DFT results

PBEsol gives S grain boundary diffusion along the Σ9 (221)[1-10] symmetric tilt boundary in fcc Ag (remark: the same calculation in r2SCAN missed its lab check; may depend on the cell's width) a S interstitial(cy) migration barrier along [11-4] of 1.12 eV.